{"compound": "5-atom Nb cluster on hydroxylated monoclinic HfO2(-111), with 2.3 terminal OH and 2.3 bridging OH per nm²", "system": "most stable isomer not lying flat on the surface", "method": "r2SCAN+rVV10", "shortest Nb-Nb distance within the cluster [Å]": 2.43, "shortest distance to a surface O atom [Å]": 2.15, "net Bader charge on the cluster [e]": 1.07, "net Hirshfeld spin moment on the cluster [μB]": 0.5, "adhesion energy against the free cluster frozen in this shape (positive if bound) [eV]": 6.55}